First-principles data

formula, system, method, remark, log10 of the thermal desorption rate constant k_des in s⁻¹ at 200 °C, log10 of the thermal desorption rate constant k_des in s⁻¹ at 300 °C, log10 of the thermal desorption rate constant k_des in s⁻¹ at 400 °C
AlI adsorbed on Mo(111), -, detailed balance with unit sticking on RPBE//rev-vdW-DF2, the same calculation in rev-vdW-DF2 missed its lab check on binding energies, -18.0, -12.0, -7.9
AlClI2* on Al-terminated Al3Ta(110), -, detailed balance with unit sticking on RPBE//rev-vdW-DF2, the same calculation in rev-vdW-DF2 missed its lab check on binding energies, 1.8, 4.5, 6.4
CH3N(CH3)CHCH2 adsorbed on the Al/Ni termination of NiAl(110), -, detailed balance with unit sticking on rev-vdW-DF2, this method missed its lab check on binding energies, 9.3, 10.9, 12.0
SiI3CH3 adsorbed on Si-terminated TaSi2(10-12), -, detailed balance with unit sticking on r²SCAN+rVV10//rev-vdW-DF2, the same calculation in rev-vdW-DF2 missed its lab check on binding energies, 10.9, 11.9, 12.6
Ru(acac)2(CO)2 adsorbed on Al-terminated RuAl(100), acac: acetylacetonate, detailed balance with unit sticking on RPBE//rev-vdW-DF2, the same calculation in rev-vdW-DF2 missed its lab check on binding energies, 5.7, 8.6, 10.6
Al(C2H5)2F adsorbed on the Al/Co termination of CoAl(110), -, detailed balance with unit sticking on r²SCAN+rVV10//rev-vdW-DF2, "the same calculation in rev-vdW-DF2 missed its lab check on binding energies; some starts fell apart, so it may be short-lived; the slab's lower magnetic state isn't used", -2.8, 1.0, 3.6
PF3 adsorbed on the Co/Si termination of CoSi(100), -, detailed balance with unit sticking on RPBE//rev-vdW-DF2, the same calculation in rev-vdW-DF2 missed its lab check on binding energies, 3.8, 6.0, 7.5
Hdmap adsorbed on Cu(111), Hdmap: 1-dimethylamino-2-propanol, detailed balance with unit sticking on rev-vdW-DF2, this method missed its lab check on binding energies, 9.6, 10.9, 11.8
atomic I adsorbed on Si-terminated CoSi2(111), -, detailed balance with unit sticking on r²SCAN+rVV10//rev-vdW-DF2, the same calculation in rev-vdW-DF2 missed its lab check on binding energies, -13.8, -9.0, -5.6
CH3Cl* on Si-terminated NiSi2(111), -, detailed balance with unit sticking on rev-vdW-DF2, this method missed its lab check on binding energies, 12.0, 12.3, 12.5
CF3CHO(ads) on Ru(0001), -, detailed balance with unit sticking on r²SCAN+rVV10//rev-vdW-DF2, the same calculation in rev-vdW-DF2 missed its lab check on binding energies, -1.8, 1.7, 4.1
CH3CH2CH3(ads) on Co(0001), -, detailed balance with unit sticking on r²SCAN+rVV10//rev-vdW-DF2, the same calculation in rev-vdW-DF2 missed its lab check on binding energies, 10.9, 11.6, 12.0